Relaxed structures from a DFT study of these cases:
- the reaction Zr* + F* + Htfac(g) → Zr(tfac)* + HF(g) (tfac = trifluoroacetylacetonate) at a top Zr atom (originally bonded to 6 F; already out on the surface, 6.4 Å from its lattice site) on fluorinated monoclinic ZrO2(-111), with 18.0 F per nm²
- the reaction Zr(tfac)* + 3 F* → Zr vacancy + ZrF3(tfac)(g) (tfac = trifluoroacetylacetonate) at a top Zr atom (originally bonded to 6 F; already out on the surface, 6.4 Å from its lattice site) on fluorinated monoclinic ZrO2(-111), with 18.0 F per nm²
- the reaction Zr* + 4 F* → Zr vacancy + ZrF4(g) at a top Zr atom (originally bonded to 6 F; already out on the surface, 6.4 Å from its lattice site) on fluorinated monoclinic ZrO2(-111), with 18.0 F per nm²
- the reaction Zr* + 4 F* + Htfac(g) → Zr vacancy + ZrF3(tfac)(g) + HF(g) (tfac = trifluoroacetylacetonate) at a top Zr atom (originally bonded to 6 F; already out on the surface, 6.4 Å from its lattice site) on fluorinated monoclinic ZrO2(-111), with 18.0 F per nm²
- a top Zr atom (originally bonded to 6 F; already out on the surface, 6.4 Å from its lattice site) carrying 1 tfac (the surface has 1 F fewer; tfac = trifluoroacetylacetonate) on fluorinated monoclinic ZrO2(-111), with 18.0 F per nm²

They can include metastable forms and reference structures, such as a clean host or a free molecule. Learned potentials proposed many of the starting structures, and made any amorphous part.

A slab (C5F50H4O50Zr36), relaxed in r2SCAN+rVV10 with the first 48 atoms held:
145
Lattice="11.9703 0 0 -4.9808 11.1149 0 0 0 30" pbc="T T F"
F 9.416 1.998 6.005
F 3.769 5.708 6.004
F -1.879 9.416 6
F 6.556 1.361 6.582
F 0.907 5.067 6.582
F 7.224 8.771 6.582
F 2.499 2.951 6.812
F 8.819 6.657 6.812
F 3.168 10.36 6.813
F -0.054 2.424 6.918
F 6.268 6.127 6.92
F 0.618 9.832 6.919
F 1.662 0.015 7.116
F 7.983 3.722 7.116
F 2.332 7.427 7.116
F 10.669 0.321 7.457
F 5.018 4.027 7.457
F -0.633 7.733 7.457
Zr 9.733 2.516 7.792
Zr 4.082 6.221 7.793
Zr -1.568 9.925 7.79
O 4.276 0.652 7.855
O -1.375 4.358 7.854
O 4.945 8.062 7.856
Zr 6.382 0.217 8.083
Zr 0.73 3.923 8.081
Zr 7.05 7.628 8.082
Zr 3.832 2.529 8.253
Zr -1.818 6.235 8.253
Zr 4.502 9.94 8.254
F 8.421 0.907 8.529
F 2.77 4.612 8.528
F -2.88 8.319 8.529
Zr 0.496 0.382 8.725
Zr 6.815 4.087 8.724
Zr 1.165 7.793 8.724
F 1.828 2.098 8.913
F 8.149 5.802 8.914
F 2.499 9.507 8.915
O 5.924 2.207 8.965
O 0.273 5.912 8.964
O 6.593 9.617 8.966
O -0.662 2.122 9.224
O 5.658 5.827 9.225
O 0.008 9.533 9.225
O 8.57 3.279 9.473
O 2.92 6.984 9.473
O -2.73 10.69 9.473
O 3.851 2.996 10.216
O -1.794 6.683 10.201
O 4.53 10.399 10.212
O 6.657 0.263 10.538
O 1.01 3.908 10.507
O 7.355 7.658 10.534
O 0.242 0.301 10.848
O 6.547 3.995 10.839
O 0.894 7.717 10.789
Zr -0.072 5.705 11.114
Zr 5.537 2.023 11.155
Zr 6.202 9.442 11.165
O 4.222 0.462 11.253
Zr -0.28 2.371 11.31
O -1.404 4.143 11.253
Zr 6.052 6.079 11.298
O 4.917 7.877 11.258
Zr 0.395 9.77 11.36
Zr 8.608 3.529 11.527
Zr 2.93 7.246 11.528
Zr -2.687 10.953 11.527
O 9.732 1.736 11.578
O 4.118 5.458 11.594
O -1.569 9.135 11.631
Zr 8.439 0.174 11.787
Zr 2.796 3.92 11.807
Zr -2.85 7.549 11.759
O 2.462 9.35 12.01
O 1.778 1.927 12.084
O 8.107 5.594 12.062
O 1.693 5.67 12.218
O 7.326 1.968 12.404
O -3.993 9.376 12.407
O 4.429 2.889 12.737
O -1.196 6.437 12.718
O 5.192 10.343 12.756
O 6.192 6.555 13.344
F 0.646 7.96 13.295
O -0.244 2.704 13.416
O 0.502 10.362 13.377
O 8.996 3.742 13.633
O 3.405 7.634 13.629
O 2.585 0.027 13.653
F 6.504 3.94 13.916
O -3.168 7.412 13.906
O 8.08 0.004 13.969
Zr 1.513 1.828 14.142
O 2.377 3.699 14.097
Zr 2.139 9.256 14.114
Zr 7.903 5.57 14.156
F 0.157 0.117 14.381
F 5.646 1.409 14.473
O 4.21 5.304 14.592
Zr -0.806 7.117 14.593
Zr -3.508 9.38 14.624
Zr 4.558 3.368 14.72
F 6.271 8.863 14.653
Zr 7.661 2.096 14.775
F 0.226 5.08 14.756
Zr 4.936 7.153 14.822
O -1.435 8.98 14.818
Zr 5.072 10.812 14.795
O 9.748 1.665 15.023
Zr -1.365 3.472 15.009
Zr -0.688 10.863 15.087
F -2.171 5.545 15.157
F 3.348 1.728 15.312
F 1.342 7.193 15.338
F 3.888 9.177 15.502
Zr 2.248 5.302 15.601
F 6.665 6.131 15.746
F 0.463 2.488 15.794
F 1.025 9.678 15.752
F 8.405 3.712 15.913
F -2.773 10.759 16.01
F 6.033 3.079 16.081
F 7.599 0.963 16.317
F 8.167 8.412 16.272
F 3.602 6.747 16.428
F 3.438 3.879 16.487
F 5.834 10.621 16.549
O -0.837 6.983 16.68
F 4.638 0.234 16.898
O -1.164 4.044 16.987
F 1.383 5.157 17.269
C -1.37 6.966 17.835
C -1.771 4.497 18.005
H -2.292 8.844 18.042
F 9.532 2.236 18.283
H -0.57 8.851 18.39
C -1.858 5.799 18.455
C -1.489 8.279 18.527
C 9.521 3.422 18.882
F 8.25 3.757 19.143
H -2.358 5.935 19.404
H -1.72 8.174 19.584
F 10.164 3.31 20.057

A slab (C5F50H4O50Zr36), relaxed in r2SCAN+rVV10 with the first 48 atoms held:
145
Lattice="11.9703 0 0 -4.9808 11.1149 0 0 0 30" pbc="T T F"
F 9.416 1.998 6.005
F 3.769 5.708 6.004
F -1.879 9.416 6
F 6.556 1.361 6.582
F 0.907 5.067 6.582
F 7.224 8.771 6.582
F 2.499 2.951 6.812
F 8.819 6.657 6.812
F 3.168 10.36 6.813
F -0.054 2.424 6.918
F 6.268 6.127 6.92
F 0.618 9.832 6.919
F 1.662 0.015 7.116
F 7.983 3.722 7.116
F 2.332 7.427 7.116
F 10.669 0.321 7.457
F 5.018 4.027 7.457
F -0.633 7.733 7.457
Zr 9.733 2.516 7.792
Zr 4.082 6.221 7.793
Zr -1.568 9.925 7.79
O 4.276 0.652 7.855
O -1.375 4.358 7.854
O 4.945 8.062 7.856
Zr 6.382 0.217 8.083
Zr 0.73 3.923 8.081
Zr 7.05 7.628 8.082
Zr 3.832 2.529 8.253
Zr -1.818 6.235 8.253
Zr 4.502 9.94 8.254
F 8.421 0.907 8.529
F 2.77 4.612 8.528
F -2.88 8.319 8.529
Zr 0.496 0.382 8.725
Zr 6.815 4.087 8.724
Zr 1.165 7.793 8.724
F 1.828 2.098 8.913
F 8.149 5.802 8.914
F 2.499 9.507 8.915
O 5.924 2.207 8.965
O 0.273 5.912 8.964
O 6.593 9.617 8.966
O -0.662 2.122 9.224
O 5.658 5.827 9.225
O 0.008 9.533 9.225
O 8.57 3.279 9.473
O 2.92 6.984 9.473
O -2.73 10.69 9.473
O 3.852 2.969 10.192
O -1.797 6.674 10.216
O 4.525 10.371 10.201
O 6.66 0.237 10.509
O 0.999 3.953 10.522
O 7.34 7.661 10.551
O 0.23 0.289 10.839
O 6.542 3.995 10.837
O 0.894 7.702 10.845
Zr 5.563 2.015 11.12
Zr -0.112 5.742 11.174
Zr 6.22 9.439 11.151
O 4.243 0.466 11.282
Zr -0.285 2.368 11.314
O -1.404 4.162 11.322
Zr 6.045 6.085 11.337
O 4.912 7.879 11.307
Zr 0.393 9.779 11.331
O 9.721 1.734 11.534
Zr 8.599 3.524 11.529
Zr 2.958 7.243 11.546
Zr -2.685 10.959 11.528
O 4.085 5.445 11.572
O -1.575 9.154 11.574
Zr 2.779 3.885 11.736
Zr 8.446 0.172 11.761
Zr -2.836 7.572 11.797
O 1.762 1.914 12.035
O 8.108 5.596 12.031
O 2.463 9.315 12.029
O 7.311 1.943 12.36
O 1.686 5.666 12.37
O -3.969 9.384 12.405
O 4.471 2.908 12.671
O 5.177 10.367 12.703
O -1.189 6.598 12.755
O -0.28 2.602 13.401
O 6.11 6.435 13.392
O 0.444 10.124 13.378
O 8.935 3.681 13.635
O 2.633 0.105 13.655
O 3.29 7.472 13.698
O 8.053 0.005 13.913
O 2.412 3.686 13.878
F 6.474 3.836 13.933
F 0.821 7.567 13.91
O -3.248 7.387 13.956
Zr 1.497 1.841 14.139
Zr 7.819 5.523 14.103
Zr 2.164 9.251 14.116
F 0.175 0.084 14.223
F 5.556 1.308 14.377
F 0 4.966 14.409
F 6.212 8.808 14.478
Zr 4.487 3.353 14.618
Zr -3.591 9.384 14.649
Zr 5.103 10.786 14.727
Zr 7.609 2.019 14.762
Zr 2.066 5.699 14.756
Zr -1.062 7.059 14.818
O -1.528 8.979 14.815
O 4.177 5.257 14.865
O 9.695 1.594 15.005
Zr -1.415 3.397 15.029
Zr 4.961 7.131 15.149
Zr -0.732 10.827 15.099
F -2.313 5.422 15.178
F 3.285 1.858 15.435
F 3.889 9.251 15.44
F 0.986 9.561 15.742
F 0.354 2.32 15.766
F 6.717 5.918 15.759
F 8.4 3.502 15.981
F 0.585 6.63 16.009
F -2.815 10.794 15.985
F 5.854 2.985 16.057
F 2.999 7.023 16.079
F 7.463 0.863 16.275
F 2.06 4.478 16.251
F 7.969 8.477 16.268
F 6.035 10.607 16.398
O -1.685 7.124 16.844
F 4.596 0.178 16.901
O -1.081 4.148 16.927
F 5.354 7.648 16.926
C -1.712 4.358 18.022
C -2.113 6.85 17.997
F 9.789 2.044 18.061
C -2.175 5.537 18.546
H -2.178 8.919 18.5
H 8.274 8.047 18.682
C -2.613 7.978 18.831
C 10.104 3.075 18.857
F -0.7 2.79 19.455
H 9.34 5.467 19.524
F 9.166 3.175 19.802
H -2.425 7.809 19.89

A slab (C5F50H4O50Zr36), relaxed in r2SCAN+rVV10 with the first 48 atoms held:
145
Lattice="11.9703 0 0 -4.9808 11.1149 0 0 0 30" pbc="T T F"
F 9.416 1.998 6.005
F 3.769 5.708 6.004
F -1.879 9.416 6
F 6.556 1.361 6.582
F 0.907 5.067 6.582
F 7.224 8.771 6.582
F 2.499 2.951 6.812
F 8.819 6.657 6.812
F 3.168 10.36 6.813
F -0.054 2.424 6.918
F 6.268 6.127 6.92
F 0.618 9.832 6.919
F 1.662 0.015 7.116
F 7.983 3.722 7.116
F 2.332 7.427 7.116
F 10.669 0.321 7.457
F 5.018 4.027 7.457
F -0.633 7.733 7.457
Zr 9.733 2.516 7.792
Zr 4.082 6.221 7.793
Zr -1.568 9.925 7.79
O 4.276 0.652 7.855
O -1.375 4.358 7.854
O 4.945 8.062 7.856
Zr 6.382 0.217 8.083
Zr 0.73 3.923 8.081
Zr 7.05 7.628 8.082
Zr 3.832 2.529 8.253
Zr -1.818 6.235 8.253
Zr 4.502 9.94 8.254
F 8.421 0.907 8.529
F 2.77 4.612 8.528
F -2.88 8.319 8.529
Zr 0.496 0.382 8.725
Zr 6.815 4.087 8.724
Zr 1.165 7.793 8.724
F 1.828 2.098 8.913
F 8.149 5.802 8.914
F 2.499 9.507 8.915
O 5.924 2.207 8.965
O 0.273 5.912 8.964
O 6.593 9.617 8.966
O -0.662 2.122 9.224
O 5.658 5.827 9.225
O 0.008 9.533 9.225
O 8.57 3.279 9.473
O 2.92 6.984 9.473
O -2.73 10.69 9.473
O 3.854 2.946 10.198
O -1.805 6.672 10.2
O 4.517 10.356 10.222
O 6.675 0.234 10.548
O 1.003 3.948 10.509
O 7.317 7.675 10.529
O 0.222 0.287 10.845
O 6.542 3.979 10.841
O 0.888 7.691 10.837
Zr 5.572 2.008 11.123
Zr -0.119 5.737 11.147
Zr 6.216 9.438 11.161
O 4.264 0.457 11.328
Zr -0.294 2.365 11.325
O -1.405 4.162 11.286
Zr 6.033 6.071 11.329
O 4.913 7.871 11.337
Zr 0.393 9.762 11.343
O 9.718 1.736 11.501
Zr 8.616 3.543 11.544
O 4.053 5.428 11.535
Zr 2.951 7.235 11.527
O -1.588 9.148 11.534
Zr -2.689 10.943 11.536
Zr 2.769 3.873 11.722
Zr 8.45 0.16 11.805
Zr -2.867 7.589 11.761
O 1.784 1.911 12.019
O 8.074 5.628 11.996
O 2.448 9.274 12.05
O 7.338 1.95 12.4
O 1.645 5.651 12.382
O -3.981 9.39 12.401
O 4.496 2.934 12.677
O -1.175 6.631 12.708
O 5.145 10.342 12.764
O -0.22 2.68 13.405
O 6.012 6.273 13.391
O 0.374 9.922 13.41
O 2.661 0.093 13.644
O 9.037 3.919 13.639
O 3.276 7.377 13.657
O 2.439 3.697 13.894
O -3.288 7.392 13.887
O 2.964 10.998 13.917
F 6.527 3.776 13.985
F 0.135 0.171 14.051
Zr 1.539 1.82 14.114
Zr 7.81 5.54 14.111
F 0.786 7.412 14.189
Zr 2.13 9.144 14.163
F 5.525 1.213 14.318
O 9.581 1.585 14.321
F 6.219 8.615 14.332
F -0.138 5.033 14.549
Zr 4.523 3.35 14.617
Zr 7.561 1.899 14.699
Zr 2.014 5.659 14.681
Zr -1.266 7.03 14.737
Zr 5.109 10.838 14.734
Zr -3.747 9.379 14.788
O -1.656 8.963 14.976
Zr -1.437 3.255 15.089
O 4.077 5.216 15.056
Zr 4.903 7.081 15.11
Zr -0.775 10.762 15.105
F 3.313 1.88 15.421
F 3.981 9.207 15.37
F 9.459 5.573 15.515
F 0.534 2.417 15.755
F 6.646 5.872 15.752
F 1.007 9.635 15.779
F 2.694 7.172 15.949
F 5.871 2.845 16.045
F 8.511 3.249 15.963
F 6.57 10.194 16.039
F -2.932 10.891 15.956
F 7.647 0.753 16.242
F 1.745 4.729 16.329
F 8.152 8.173 16.272
F -0.289 6.903 16.401
O 10.377 1.396 16.534
F 4.516 0.183 16.898
F 5.196 7.55 16.919
O -1.039 4.063 16.959
F 4.527 10.355 17.71
C 10.555 1.366 17.801
C -0.784 3.711 18.151
C 10.256 0.026 18.494
C -0.992 2.397 18.609
H 0.692 5.105 18.652
F 6.405 10.497 18.797
C -0.273 4.777 19.049
H -0.932 5.645 18.993
F 9.581 0.225 19.633
H -0.859 2.192 19.661
H -0.162 4.442 20.077

A slab (C5F50H4O50Zr36), relaxed in r2SCAN+rVV10 with the first 48 atoms held:
145
Lattice="11.9703 0 0 -4.9808 11.1149 0 0 0 30" pbc="T T F"
F 9.416 1.998 6.005
F 3.769 5.708 6.004
F -1.879 9.416 6
F 6.556 1.361 6.582
F 0.907 5.067 6.582
F 7.224 8.771 6.582
F 2.499 2.951 6.812
F 8.819 6.657 6.812
F 3.168 10.36 6.813
F -0.054 2.424 6.918
F 6.268 6.127 6.92
F 0.618 9.832 6.919
F 1.662 0.015 7.116
F 7.983 3.722 7.116
F 2.332 7.427 7.116
F 10.669 0.321 7.457
F 5.018 4.027 7.457
F -0.633 7.733 7.457
Zr 9.733 2.516 7.792
Zr 4.082 6.221 7.793
Zr -1.568 9.925 7.79
O 4.276 0.652 7.855
O -1.375 4.358 7.854
O 4.945 8.062 7.856
Zr 6.382 0.217 8.083
Zr 0.73 3.923 8.081
Zr 7.05 7.628 8.082
Zr 3.832 2.529 8.253
Zr -1.818 6.235 8.253
Zr 4.502 9.94 8.254
F 8.421 0.907 8.529
F 2.77 4.612 8.528
F -2.88 8.319 8.529
Zr 0.496 0.382 8.725
Zr 6.815 4.087 8.724
Zr 1.165 7.793 8.724
F 1.828 2.098 8.913
F 8.149 5.802 8.914
F 2.499 9.507 8.915
O 5.924 2.207 8.965
O 0.273 5.912 8.964
O 6.593 9.617 8.966
O -0.662 2.122 9.224
O 5.658 5.827 9.225
O 0.008 9.533 9.225
O 8.57 3.279 9.473
O 2.92 6.984 9.473
O -2.73 10.69 9.473
O 3.854 2.946 10.198
O -1.805 6.672 10.2
O 4.516 10.356 10.222
O 6.675 0.234 10.548
O 1.003 3.948 10.509
O 7.317 7.675 10.528
O 0.222 0.287 10.845
O 6.542 3.979 10.841
O 0.888 7.691 10.837
Zr 5.572 2.008 11.123
Zr -0.119 5.736 11.147
Zr 6.216 9.437 11.16
O 4.264 0.457 11.328
Zr -0.294 2.365 11.325
O -1.405 4.162 11.285
Zr 6.033 6.071 11.329
O 4.913 7.871 11.337
Zr 0.393 9.762 11.343
O 9.718 1.736 11.501
Zr 8.616 3.543 11.545
O 4.053 5.428 11.535
Zr 2.951 7.235 11.527
O -1.587 9.148 11.534
Zr -2.689 10.943 11.536
Zr 2.769 3.874 11.722
Zr 8.449 0.16 11.805
Zr -2.867 7.589 11.761
O 1.784 1.911 12.019
O 8.074 5.628 11.996
O 2.448 9.274 12.051
O 7.338 1.95 12.401
O 1.645 5.651 12.382
O -3.981 9.39 12.4
O 4.496 2.935 12.677
O -1.176 6.631 12.707
O 5.145 10.342 12.763
O -0.22 2.679 13.406
O 6.012 6.273 13.391
O 0.374 9.923 13.411
O 2.661 0.093 13.644
O 9.039 3.921 13.638
O 3.277 7.377 13.657
O 2.438 3.697 13.894
O -3.288 7.393 13.886
O 2.964 10.998 13.918
F 0.135 0.171 14.049
F 6.528 3.775 13.986
Zr 1.539 1.82 14.114
Zr 7.811 5.539 14.111
F 0.786 7.412 14.185
Zr 2.131 9.143 14.165
F 5.525 1.213 14.318
O 9.58 1.585 14.322
F 6.219 8.616 14.331
F -0.138 5.033 14.548
Zr 4.522 3.351 14.617
Zr 7.559 1.897 14.7
Zr 2.013 5.659 14.681
Zr -1.266 7.03 14.736
Zr 5.11 10.837 14.732
Zr -3.747 9.379 14.788
O -1.656 8.963 14.976
Zr -1.438 3.255 15.089
O 4.076 5.217 15.057
Zr 4.904 7.081 15.109
Zr -0.775 10.762 15.105
F 3.314 1.88 15.421
F 3.982 9.207 15.371
F 9.459 5.575 15.516
F 0.534 2.417 15.755
F 6.646 5.872 15.752
F 1.006 9.634 15.779
F 2.69 7.175 15.947
F 5.87 2.845 16.045
F 8.509 3.251 15.961
F 6.569 10.195 16.038
F -2.933 10.892 15.956
F 7.644 0.753 16.244
F 1.744 4.729 16.329
F 8.151 8.174 16.272
F -0.286 6.903 16.398
O 10.376 1.398 16.536
F 4.515 0.183 16.898
F 5.193 7.548 16.919
O -1.04 4.064 16.958
F 4.528 10.356 17.713
C 10.556 1.368 17.802
C -0.784 3.714 18.151
C 10.258 0.028 18.496
C -0.99 2.4 18.61
H 0.683 5.12 18.645
F 6.408 10.499 18.796
C -0.275 4.781 19.048
H -0.943 5.643 18.999
F 9.585 0.227 19.636
H -0.856 2.195 19.661
H -0.155 4.445 20.074

A slab (C5F50H4O50Zr36), relaxed in r2SCAN+rVV10 with the first 48 atoms held:
145
Lattice="11.9703 0 0 -4.9808 11.1149 0 0 0 30" pbc="T T F"
F 9.416 1.998 6.005
F 3.769 5.708 6.004
F -1.879 9.416 6
F 6.556 1.361 6.582
F 0.907 5.067 6.582
F 7.224 8.771 6.582
F 2.499 2.951 6.812
F 8.819 6.657 6.812
F 3.168 10.36 6.813
F -0.054 2.424 6.918
F 6.268 6.127 6.92
F 0.618 9.832 6.919
F 1.662 0.015 7.116
F 7.983 3.722 7.116
F 2.332 7.427 7.116
F 10.669 0.321 7.457
F 5.018 4.027 7.457
F -0.633 7.733 7.457
Zr 9.733 2.516 7.792
Zr 4.082 6.221 7.793
Zr -1.568 9.925 7.79
O 4.276 0.652 7.855
O -1.375 4.358 7.854
O 4.945 8.062 7.856
Zr 6.382 0.217 8.083
Zr 0.73 3.923 8.081
Zr 7.05 7.628 8.082
Zr 3.832 2.529 8.253
Zr -1.818 6.235 8.253
Zr 4.502 9.94 8.254
F 8.421 0.907 8.529
F 2.77 4.612 8.528
F -2.88 8.319 8.529
Zr 0.496 0.382 8.725
Zr 6.815 4.087 8.724
Zr 1.165 7.793 8.724
F 1.828 2.098 8.913
F 8.149 5.802 8.914
F 2.499 9.507 8.915
O 5.924 2.207 8.965
O 0.273 5.912 8.964
O 6.593 9.617 8.966
O -0.662 2.122 9.224
O 5.658 5.827 9.225
O 0.008 9.533 9.225
O 8.57 3.279 9.473
O 2.92 6.984 9.473
O -2.73 10.69 9.473
O 3.849 2.969 10.193
O -1.815 6.654 10.213
O 4.536 10.383 10.199
O 6.675 0.237 10.535
O 0.996 3.952 10.526
O 7.349 7.633 10.593
O 0.228 0.301 10.83
O 6.55 4.005 10.825
O 0.896 7.709 10.834
Zr 5.553 2.019 11.136
Zr -0.135 5.75 11.157
Zr 6.241 9.438 11.17
O 4.242 0.464 11.253
Zr -0.265 2.361 11.283
O -1.406 4.146 11.334
O 4.914 7.871 11.264
Zr 0.385 9.783 11.335
Zr 6.043 6.071 11.376
Zr 8.608 3.548 11.496
Zr 2.978 7.269 11.497
O 9.752 1.749 11.615
O 4.07 5.445 11.613
O -1.567 9.153 11.586
Zr -2.69 10.983 11.559
Zr 8.475 0.15 11.763
Zr 2.79 3.833 11.767
Zr -2.838 7.575 11.835
O 1.727 1.928 12.081
O 8.096 5.558 12.12
O 2.459 9.301 12.054
O 7.35 1.991 12.341
O 1.668 5.692 12.356
O -3.958 9.416 12.391
O 4.48 2.895 12.661
O -1.159 6.562 12.73
O 5.194 10.301 12.701
F -0.247 2.697 13.384
O 6.046 6.48 13.427
O 0.481 10.203 13.379
O 2.702 0.105 13.663
F 8.88 3.683 13.703
O 3.27 7.434 13.668
O 8.118 0.014 13.874
O 2.45 3.761 13.919
O -3.259 7.432 13.931
F 0.774 7.605 14.095
Zr 2.146 9.27 14.148
Zr 7.702 5.523 14.214
Zr 1.428 1.781 14.307
O 6.5 3.871 14.26
O 0.202 0.15 14.414
Zr 2.108 5.775 14.442
Zr 7.557 2.005 14.582
O 5.65 1.44 14.653
Zr 4.579 3.364 14.666
F 6.253 8.839 14.657
Zr -3.528 9.489 14.671
Zr -1.251 7.019 14.818
O -1.478 9.012 14.787
Zr 5.235 10.863 14.756
F 0.185 5.313 14.874
F 9.692 1.692 14.964
O 4.061 5.322 15.098
Zr -0.665 10.928 15.075
Zr 4.896 7.175 15.192
F 3.28 1.853 15.381
F 3.915 9.216 15.351
F 9.4 5.524 15.452
F 6.681 6.208 15.848
F 0.997 9.713 15.782
F 0.807 2.579 15.919
F 2.431 7.088 15.965
F -2.6 10.83 16.066
F 7.585 0.646 16.242
F -3.792 8.541 16.312
F 7.581 3.011 16.418
F -0.529 7.158 16.583
F 5.661 10.654 16.607
F 5.101 3.134 16.681
F 4.814 0.535 16.979
F 4.897 7.518 17.054
Zr 6.408 1.725 17.778
F 10.967 2.123 18.084
H 1.903 8.341 18.172
O 8.302 1.825 18.65
O 1.585 10.956 18.672
C 9.142 0.9 18.914
C 2.575 10.187 18.923
C 3.892 10.667 19.01
C 2.26 8.75 19.123
C 10.556 1.433 19.153
H 4.699 9.978 19.203
F 5.647 2.558 19.287
F 11.436 0.459 19.392
H 3.124 8.178 19.452
H 1.435 8.652 19.83
F 10.554 2.263 20.207

A slab (C5F50H4O50Zr36), relaxed in r2SCAN+rVV10 with the first 48 atoms held:
145
Lattice="11.9703 0 0 -4.9808 11.1149 0 0 0 30" pbc="T T F"
F 9.416 1.998 6.005
F 3.769 5.708 6.004
F -1.879 9.416 6
F 6.556 1.361 6.582
F 0.907 5.067 6.582
F 7.224 8.771 6.582
F 2.499 2.951 6.812
F 8.819 6.657 6.812
F 3.168 10.36 6.813
F -0.054 2.424 6.918
F 6.268 6.127 6.92
F 0.618 9.832 6.919
F 1.662 0.015 7.116
F 7.983 3.722 7.116
F 2.332 7.427 7.116
F 10.669 0.321 7.457
F 5.018 4.027 7.457
F -0.633 7.733 7.457
Zr 9.733 2.516 7.792
Zr 4.082 6.221 7.793
Zr -1.568 9.925 7.79
O 4.276 0.652 7.855
O -1.375 4.358 7.854
O 4.945 8.062 7.856
Zr 6.382 0.217 8.083
Zr 0.73 3.923 8.081
Zr 7.05 7.628 8.082
Zr 3.832 2.529 8.253
Zr -1.818 6.235 8.253
Zr 4.502 9.94 8.254
F 8.421 0.907 8.529
F 2.77 4.612 8.528
F -2.88 8.319 8.529
Zr 0.496 0.382 8.725
Zr 6.815 4.087 8.724
Zr 1.165 7.793 8.724
F 1.828 2.098 8.913
F 8.149 5.802 8.914
F 2.499 9.507 8.915
O 5.924 2.207 8.965
O 0.273 5.912 8.964
O 6.593 9.617 8.966
O -0.662 2.122 9.224
O 5.658 5.827 9.225
O 0.008 9.533 9.225
O 8.57 3.279 9.473
O 2.92 6.984 9.473
O -2.73 10.69 9.473
O 3.829 2.952 10.214
O -1.817 6.632 10.202
O 4.529 10.387 10.201
O 6.655 0.254 10.531
O 0.983 3.906 10.512
O 7.351 7.632 10.553
O 0.23 0.301 10.829
O 6.557 3.999 10.819
O 0.884 7.71 10.833
Zr 5.52 2.031 11.124
Zr -0.074 5.725 11.134
Zr 6.223 9.428 11.163
O 4.243 0.47 11.327
Zr -0.266 2.344 11.292
Zr 6.033 6.067 11.344
O 4.932 7.864 11.251
Zr 0.39 9.774 11.335
O -1.387 4.142 11.407
Zr 8.625 3.547 11.475
Zr 2.962 7.229 11.544
O 9.715 1.746 11.575
O 4.091 5.43 11.563
O -1.583 9.153 11.561
Zr -2.698 10.968 11.556
Zr 8.458 0.13 11.762
Zr 2.767 3.883 11.833
Zr -2.861 7.581 11.777
O 2.445 9.321 12.023
O 1.736 1.912 12.124
O 8.097 5.554 12.115
O 7.318 1.998 12.346
O 1.692 5.661 12.256
O -3.97 9.398 12.375
O 4.528 2.997 12.709
O -1.162 6.631 12.664
O 5.185 10.338 12.7
F -0.348 2.407 13.403
O 6.029 6.386 13.419
O 0.453 10.064 13.403
O 3.43 7.574 13.589
O 2.732 0.017 13.693
F 8.833 3.663 13.699
O 8.072 0.003 13.921
O -3.238 7.411 13.908
O 2.388 3.699 13.994
F 0.869 7.48 14.059
Zr 2.208 9.165 14.139
Zr 7.69 5.531 14.204
Zr 1.447 1.711 14.32
F 0.018 5.021 14.303
O 0.253 0.031 14.463
Zr 7.491 1.978 14.484
O 5.589 1.379 14.624
O 6.542 3.824 14.579
Zr -1.173 6.9 14.643
F 6.248 8.806 14.635
Zr 4.523 3.348 14.697
Zr -3.504 9.407 14.702
Zr 5.271 10.868 14.752
O -1.405 8.857 14.95
F 9.562 1.667 15.057
O 4.029 5.287 15.109
Zr 1.856 5.514 15.103
Zr 4.838 7.152 15.136
Zr -0.63 10.829 15.051
F 9.445 5.531 15.434
F 3.954 9.297 15.388
F 3.274 1.827 15.469
F 6.71 6.251 15.823
F 1.147 9.791 15.803
F 0.617 2.366 15.903
F 2.614 7.289 15.879
F -2.538 10.743 16.088
F 0.133 6.509 16.186
F 8.11 8.55 16.365
F 7.379 1.678 16.53
F 5.589 10.761 16.647
F 1.925 4.55 16.706
F 5.106 3.142 16.825
F 4.929 7.532 17.01
F 4.798 0.37 17.071
F 9.605 4.339 17.932
Zr 5.884 1.755 18.131
H 3.875 9.313 18.104
O 7.06 0.178 18.804
O 7.477 2.816 18.912
C 8.327 0.047 18.953
C 9.187 1.168 18.988
C 8.711 2.456 18.989
H 10.25 1.002 19.066
C 9.674 3.639 19.076
C 3.869 9.787 19.092
F -1.033 3.257 19.257
H 4.89 9.765 19.464
F 4.706 2.019 19.578
H 3.201 9.196 19.72
F 9.328 4.45 20.081
